When B2H6 adsorbed on fluorinated bixbyite In2O3(111), with 3.4 bridging F per nm² (coverage 0.56 per nm², intact) is calculated with r²SCAN+rVV10 (remark: not checked against measurements; at best metastable, as a reacted form is lower in r2SCAN+rVV10), the Ead (negative values indicate attraction to the surface) is -0.57 eV.

When the gas-phase formation of ZnClI and SiH2ClI from ZnCl2 and SiH2I2 via ligand exchange is calculated with ωB97M-V//ωB97X-D3(BJ) (remark: not checked against measurements), the enthalpy of the singlet transition state relative to the separated reactants at 298 K is 37.2 kJ/mol.

We ran rev-vdW-DF2 on the reaction CH3CH2OH* → CH3CH2O* + H* on Ru(0001) precovered with 5.9 CH3 per nm² (1.02 nm² cell) (remark: not checked against measurements) and found that its reaction energy for separately adsorbed reactants and products is -0.68 eV.

When a single Mg adatom at an A step (with a square microfacet) of Hf(0001) is calculated with transition-state theory on RPBE with PBEsol's prefactor (remark: the same calculation in r2SCAN+rVV10 missed its lab check on barriers; the slab's magnetism may be an artefact; the prefactor is assumed, and may be tenfold off), the interlayer mass-transport rate per path, exchange mechanism, downward, at 25 °C is 1.4e-06 s⁻¹, the interlayer mass-transport rate per path, exchange mechanism, downward, at 100 °C is 0.0067 s⁻¹, the interlayer mass-transport rate per path, exchange mechanism, downward, at 250 °C is 100 s⁻¹ and the interlayer mass-transport rate per path, exchange mechanism, downward, at 400 °C is 22000 s⁻¹.

When the band of the O-H stretch of hydrogen-bonded OH bonded to Si (one mode per cell) at the reacting site after the step O-HfI3* + NH3 → O-HfI2(NH2)* + HI (earlier: HfI4 binds at O-H and loses I as HI) on (101) surface of α-cristobalite SiO2 with 4.9 Q³ silanols/nm² (lateral cell size 1.6 nm²) is calculated with GGA-PBEsol (remark: not checked against measurements; another conformer than in r2SCAN+rVV10; the product may have lower forms), the absolute IR intensity A per cell (E-field perpendicular to the surface) is 420 km/mol.

When the band of the symmetric C-H stretch of CH3 bonded to N (the lower in wavenumber of 2 such; one mode per cell) at the reacting site after the step Hf(NEtMe)4 → Hf(NEtMe)3* + NEtMe* on unpassivated Ge(100) reconstructed into asymmetric dimers with p(2×2) periodicity (lateral cell size 1.3 nm²) is calculated with GGA-PBEsol (remark: not checked against measurements; another conformer than in r2SCAN+rVV10; the product may have lower forms; rough, from few k-points), the per-cell infrared absorption intensity summed over x and y in the surface plane is 86 km/mol.

When Ni(Me-amd) adsorbed on Si-terminated NiSi2(111) precovered with 15.6 Si per nm² (1.15 nm² cell, Me-amd: N,N'-dimethylacetamidinate) is calculated with rev-vdW-DF2 (remark: the surface itself rearranges; the layer rearranges into a lower form than its reference), the shortest interfacial Ni–Si bond, adsorbate Ni to surface Si is 2.35 Å, the shortest interfacial N–Si bond, adsorbate N to surface Si is 1.79 Å, the Ni–N bond length in the adsorbate is 1.97 Å, the longest carbon-nitrogen bond length in the adsorbate is 1.47 Å and the intra-adsorbate C–C bond length is 1.51 Å.

When the F-43m BP host with beryllium incorporated at 1.56% of the boron lattice positions (6.7×10²⁰ cm⁻³) (periodic charge-neutral doping, pristine r2SCAN lattice constants, SOC not included) is calculated with HSE06 on r²SCAN geometries (remark: not checked against measurements), the no. of itinerant holes per dopant atom is 1 and the calculated band gap Eg of the undoped host is 1.963 eV.